Simulation summary

(1 0 0) tetragonal MgZn4Se5 surface (I-4), 18.0 Å thick / HSEsol / computed minimum direct band gap 1.952 eV
mohite (Cu2SnS3) / HSE06 / computed Eg 0.57 eV
monoclinic Sn4GeS4Se (Cm), neutral S monovacancy (site 2 of 4), 30-atom supercell / GGA-PBEsol / average outward breathing displacement of the defect's nearest neighbours -0.139 Å / maximum displacement of a host atom from its unrelaxed position 0.302 Å
cubic NiSn2 (Fm-3m) / LDA / average DOS within approximately ±0.4 eV of the Fermi level 0.430 states/eV per atom
(1 0 0) tetragonal Ti6RhCu surface (I4/mmm), 8.5 Å thick / HISS / computed Eg 0.00 eV
tetragonal BaPdN (P42/mmc) / LDA / average DOS within approximately ±0.4 eV of the Fermi level 0.433 states/eV per atom
rhombohedral Pb2TiSnO6 (R3), Bi substituting for Pb (site 2 of 2), 1 in every 8 substituted / r2SCAN+rVV10 (remark: doubtful: it includes the strain energy of another functional's geometry) / energy of substitution 1.75 eV
Ta5Rh4Pd (P4/mmm), (101) surface, 11.2 Å film / vdW-DF3-opt2 (remark: doubtful: it includes the strain energy of another functional's geometry) / surface energy γ 2.88 J m-2